First-principles data

| Crystal | Symmetry | Functional | ε<sub>inf</sub> specified in the AMSET settings |
|---|---|---|---|
| Li<sub>3</sub>P | P6<sub>3</sub>/mmc | perturbation theory (r2SCAN) | 6.1 |